Computed values

Formula & Space group & Case & Method & Remark & Result \\
\hline
CaLaAgTe$_{3}$ & P2$_{1}$/m, No. 11 & point defect Ag$_{Ca}$, growth conditions most conducive to defect formation & r2SCAN+rVV10 with HSE06 band edges & further charges may be stable & formation energy (charge 0, Fermi level at VBM) 1.14 eV; formation energy (charge -1, Fermi level at VBM) 1.24 eV \\
PtPSe4 & C2/m & - & r2SCAN+rVV10 & - & monolayer thickness excluding van der Waals radii 2.88 Å; centre-to-centre layer separation in the crystal 5.89 Å; shortest interlayer contact 3.61 Å \\
Sr$_{3}$Sn$_{2}$O$_{7}$(001) & Cmcm, No. 63 & terminated by half a layer of O over Sr$_{3}$Sn$_{2}$O$_{3}$ & r²SCAN & - & E$_{surf}$ 1.27 J m⁻² \\
YMgAu$_{4}$(20-1) & C2/m, No. 12 & terminated by MgAu$_{2}$ over YAu$_{2}$ & r²SCAN & - & vacuum work function 4.23 eV \\
GaAl$_{3}$N$_{4}$ & Cm, No. 8 & point defect Si$_{Ga}$, growth conditions most conducive to defect formation & r2SCAN with HSE06 band edges & - & formation energy with the Fermi level at midgap -0.32 eV \\
EuRhGe$_{3}$(100) & I4mm, No. 107 & terminated by EuRhGe$_{3}$ over EuRhGe$_{3}$ & r²SCAN & - & E$_{surf}$ 0.97 J m⁻² \\
Ge$_{2}$As$_{2}$Te$_{5}$ & P-3m1, No. 164 & point defect V$_{As}$ & r2SCAN+rVV10 with HSE06 band edges & - & acceptor ionization energy (-/0) 0.00 eV; (-/0) level's depth below the conduction band minimum 0.48 eV; (2-/-) level relative to the valence band maximum 0.00 eV; (2-/-) level's depth below the conduction band minimum 0.48 eV; (3-/2-) level relative to the valence band maximum 0.01 eV; (3-/2-) level's depth below the conduction band minimum 0.47 eV \\
Mg$_{2}$CdZnS$_{4}$ & I-42m, No. 121 & neutral point defect V$_{Cd}$, cadmium chemical potential at its upper limit & r²SCAN & - & formation enthalpy 4.72 eV \\
Y4CON2 & I4/mmm & (100) surface, ending in Y4CON2 over Y4CON2 & r²SCAN & - & out-of-plane displacement of outer nitrogen atoms (positive away from the slab centre) -0.10 Å; out-of-plane displacement of outer oxygen atoms (positive away from the slab centre) -0.12 Å; out-of-plane displacement of outer carbon atoms (positive away from the slab centre) -0.08 Å \\
Mo$_{8}$P$_{5}$(100) & Pm, No. 6 & terminated by half a layer of P over P and Mo and, on the other side, terminated by half a layer of P over 2 Mo & r²SCAN & - & average surface energy of the two slab faces 2.04 J m⁻²; average isotropic surface stress (positive = tensile) 2.6 N/m \\
2H-MoS$_{2}$ & - & P$_{S}$–Ti$_{Mo}$ complex & HSE06 & P_S–Ti_Mo(-3) may not be converged & E$_{b}$ (n-type limit, E$_{F}$ = E$_{c}$, energy released on pairing) -1.33 eV \\
Tb$_{7}$FeI$_{12}$ & R-3, No. 148 & neutral point defect V$_{I}$, Wyckoff site 18f, x = 0.02, y = 0.59, z = 0.16, I-rich chemical potential & r2SCAN+rVV10 & - & formation enthalpy 3.34 eV \\
Sr$_{4}$SeS$_{3}$ & C2/m, No. 12 & point defect Cl$_{S}$, Wyckoff 2d, x = 0, y = 0.5, z = 0.5 & r2SCAN+rVV10 with HSE06 band edges & - & (0/+) level relative to the valence band maximum 3.22 eV; donor ionization energy (0/+) 0.05 eV \\
Ag$_{3}$AsS$_{4}$ & Pmn2$_{1}$, No. 31 & point defect Ni$_{As}$, growth conditions most conducive to defect formation & r2SCAN with HSE06 band edges & - & formation energy (charge -3, Fermi level at VBM) 6.32 eV \\
Zn$_{4}$MnS$_{5}$(11-4) & Cm, No. 8 & terminated by Zn$_{4}$MnS$_{5}$ over Zn$_{4}$MnS$_{5}$, from the bulk band edges & HSE06 & - & ionization energy 6.69 eV \\
Pb$_{2}$ZrTiO$_{6}$ & R3m, No. 160 & point defect V$_{Zr}$ & r2SCAN with HSE06 band edges & - & number of singly occupied orbitals in the +2 charge state 0.00; number of singly occupied orbitals in the +1 charge state 1; number of singly occupied orbitals in the 0 charge state 2; number of singly occupied orbitals in the -4 charge state 0.00 \\